DFT-r2SCAN run on (010)-oriented TaV2N surface [C2/m], 8.7 Å slab finished: surface energy = 2.42 J/m2
r²SCAN+rVV10 run on cubic Laves phase NbCr2 finished: density of states within about 0.4 eV of the Fermi level = 1.023 states/eV per atom
LAK run on InGa3Al4As8 [C2], neutral Ga vacancy (site 2 of 2), 32-atom cell, from the pure elements (remark: doubtful: it includes the strain energy of another functional's geometry) finished: defect formation energy = 3.73 eV
DFT-HSE06 run on WTi3Mo2C6 [C2/m], (100) surface, 13.7 Å film (remark: doubtful: it includes the strain energy of another functional's geometry) finished: surface energy = 3.26 J/m2
WC run on cadmium(II) chloride, neutral missing chlorine atom (VCl) in a sheet, 36 atoms/cell (remark: doubtful) finished: electron affinity = 5.05 eV
DFT-HSE06 run on Ti2MoC3 [Pnma], scandium atom occupying a titanium lattice site (ScTi) (site 1 of 2), substituted fraction x = 1/16 finished: density of states within about 0.4 eV of the Fermi level = 0.233 states/eV per atom
PET-OMAD-S (machine-learned potential) run on YRuAl11 [P-1], neutral N interstitial, 26-atom cell, from the pure elements finished: defect formation energy = -1.83 eV
DFT-HSE06 run on Na2HgSe2 [I4/mmm], calcium atom occupying a sodium lattice site (CaNa), substituted fraction x = 1/10 finished: calculated widest gap near the Fermi level = 1.185 eV, calculated gap between filled and empty levels = 0.000 eV
MS-B86bl run on RhPt3Al4 [R3], neutral missing rhodium atom (VRh), 32 atoms/cell finished: density of states within about 0.4 eV of the Fermi level = 0.373 states/eV per atom
r²SCAN+D3(BJ) run on (11-20)-oriented TiV2C2 surface [R-3m], 7.3 Å slab finished: surface energy = 3.96 J/m2
DFT-r2SCAN run on (010)-oriented GdSeO3Cl surface [Pnma], 10.5 Å slab finished: largest spin moment on one atom = 6.915 μB
GAM run on Ac2NOCl [P3m1] finished: calculated widest gap near the Fermi level = 1.769 eV, calculated gap between filled and empty levels = 1.769 eV
r²SCAN+SOC run on BaV2P2 [I4/mmm], arsenic atom occupying a phosphorus lattice site (As_P), substituted fraction x = 1/10 finished: substitution energy = 0.42 eV
DFT-HSE06 run on (110)-oriented CsAgS3 surface [C2/c], 10.3 Å slab (remark: doubtful: a label or description may not fit the structure that was computed) finished: electron affinity = 2.79 eV
DFT-PBEsol run on B3N2P [C222], neutral antisite nitrogen on the phosphorus sublattice (NP), pure-element reservoirs, 24-atom supercell finished: defect formation energy = -2.63 eV
DFT-r2SCAN run on Ni3Sn-type Ti3In finished: calculated band gap = 0.00 eV